Calculated properties

amorphous SiO$_2$ surface with an OH density of 4.1 nm⁻², reaction O-H* + O-PCl2* → (O)2PCl* + HCl (later ligand exchange; following O-H* + PCl3 → O-PCl2* + HCl; the grafted P is bonded to one O of the surface), 1.45 nm² slab cell by r2SCAN+rVV10 (remark: one patch of a glass that a learned potential made) -> Bader atomic charge Q(P) of the reacting atom in the transition-state structure 1.82 e, Bader atomic charge Q(Cl) of the reacting atom in the transition-state structure -0.62 e
otherwise clean GaP(110), reaction Al(CH3)2* → AlCH3* + CH3* (decomposition of an adsorbed fragment; the group's CH3 moves to a surface Ga atom that is bonded to its site, and its Al atom bonds to a surface P atom that is two bonds from its site) at two bonded surface atoms (Ga-CH3 and P-Al(CH3)2), 1.25 nm² cell by r2SCAN+rVV10 (remark: the surface rearranged as it relaxed; charges from the smooth valence density) -> effective Bader charge at the TS geometry of the P atom taking part in the reaction -1.24 e, effective Bader charge at the TS geometry of the Ga atom taking part in the reaction 0.89 e, effective Bader charge at the TS geometry of the Al atom taking part in the reaction 2.15 e, effective Bader charge at the TS geometry of the C atom taking part in the reaction -0.36 e